DFT results

With r²SCAN, we obtain for Sc2NiPd (Fm-3m) a width of the hyperbolic range of photon energy of 0.00 eV, a chroma C* of 13, a lightness L* of 70, a redness a* of 6, a yellowness b* of 12 and a least plasma energy over polarisations of 6.53 eV. With r²SCAN, we obtain for HfPtSn (F-43m) a formation energy of -1.08 eV/atom. With r2SCAN, of the electrons alone, at long wavelengths, we obtain for La$_{2}$NSeF (P3m1) a refractive index of 2.406 and a birefringence of 0.111. Calculations on YMgAl (F-43m) with GGA-PBEsol yield a calculated band gap of 0.00 eV. With Boltzmann equation in r2SCAN, we obtain for ordered Hf$_{0.5}$Ti$_{0.5}$O$_{2}$ (Pca2$_{1}$) (temperature: 300) a mean lattice thermal conductivity in r2SCAN at 300 K of 2.6 W/(m K), a lattice thermal conductivity in its worst direction at 300 K by the Boltzmann equation in r2SCAN of 1.89 W/(m K), a ratio of the best direction's lattice thermal conductivity to the worst's at 300 K by the Boltzmann equation in r2SCAN of 1.57, a mean width of the phonons, as a share of their frequency, in r2SCAN at 300 K of 2.7 % and a share of the lattice thermal conductivity that is tunnelling between modes at 300 K by the Boltzmann equation in r2SCAN of 25 %. With r²SCAN, we obtain for LiGeBr$_{3}$ (Pna2$_{1}$) a density of 3.29 g/cm³, an energy above competing phases of 57 meV/atom and a cohesive energy of 2.89 eV/atom. With GGA-PBEsol, we obtain for PbThTe (P4/nmm) a resistivity at 300 K of a square wire 8 nm wide of 32.5 μΩ cm. Calculations on K$_{2}$PtP$_{2}$ (Cmcm) with an optimally tuned hybrid (PBE-based, with a spin-orbit correction) yield a calculated excess of the least direct gap over the band gap, by the optimally tuned hybrid of 0.08 eV. With r²SCAN, we obtain for Sr$_{2}$PdH$_{6}$ (Fm-3m) (remark: the magnetic order is undecided) a magnetic moment of 0.00 μB/atom. Calculations on BaH2TeO2F4 (Pmn21) with DD-RSH-CAM with spin-orbit coupling yield a calculated excess of the least direct gap over the band gap by DD-RSH-CAM of 0.03 eV. Calculations on CrTeCl (P3m1) with r2SCAN+rVV10 yield a formation energy of -0.94 eV/atom. With r2SCAN+rVV10, we obtain for ZnGa$_{2}$GeN$_{4}$ (Pmn2$_{1}$) a volume of 11.3 Å³/atom. Calculations on LiSr2Pt2 (Immm) with phonons alone in PBEsol, at 300 K yield a mean free path of electrons at 300 K of 17.7 nm. With r²SCAN, we obtain for B2 IrAl (Pm-3m) a density of 13.58 g/cm³, a cohesive energy of 6.40 eV/atom and a states at Fermi level of 0.18 per eV per atom. As measured, it has a density of 13.709 g/cm³ (X-ray). With GGA-PBEsol, we obtain for LiAu$_{2}$ (Immm) a phonon-limited resistivity at 300 K along the best direction of 2.71 μΩ cm, a ratio of the highest to the lowest resistivity by direction of 2.85, a phonon-limited resistivity at 77 K by Ziman's formula of 0.84 μΩ cm, a rise of the phonon-limited resistivity with temperature at 300 K of 0.36 % per K, a Drude lifetime of the electrons at 300 K of 18.7 fs and a plasma energy in PBEsol of 7.72 eV. With r²SCAN, we obtain for LaOsH$_{9}$ (P-6m2) a formation energy of -0.21 eV/atom.